Within r²SCAN-D4/SMD//B3LYP-D4, Si-C bond cleavage of the SiF3-CF3 cluster by molecular HF in aqueous solution (pristine or plasma-exposed low-k film model) (3 further explicit waters, etchant at 1 mol/L, associative path) (remark: this method missed its lab check) is found to have a Gibbs energy of the reactant complex relative to the separated reactants (25 °C) of 31.4 kJ/mol, a Gibbs energy of the intermediate relative to the separated reactants (adduct, 25 °C) of -54.0 kJ/mol, a Gibbs energy of the second transition state relative to the separated reactants (Si-O forms, Si-C breaks and H transfer, 25 °C) of 60.0 kJ/mol and a Gibbs energy of the product complex relative to the separated reactants (25 °C) of -150.8 kJ/mol.
Within r²SCAN-D4/SMD//B3LYP-D4, the aqueous-phase oxidation of Si(OH)F-Si at its Si-Si bond (edge site, H-passivated Si10 cluster, (100) model) by H2O2 with HF (3 further explicit waters, etchant at 1 mol/L, its parts already together, multistep oxidation) (remark: this method missed its lab check) is found to have a Gibbs energy of the reactant complex relative to the separated reactants (25 °C) of 16.4 kJ/mol, a Gibbs energy of the first transition state relative to the separated reactants (Si-O forms and H transfer, 25 °C) of 45.0 kJ/mol, a Gibbs energy of the intermediate relative to the separated reactants (adduct, 25 °C) of 34.7 kJ/mol, a Gibbs energy of the second transition state relative to the separated reactants (Si-O forms, Si-Si breaks, O-O breaks and H transfer, 25 °C) of 28.6 kJ/mol and a Gibbs energy of the product complex relative to the separated reactants (25 °C) of -501.3 kJ/mol.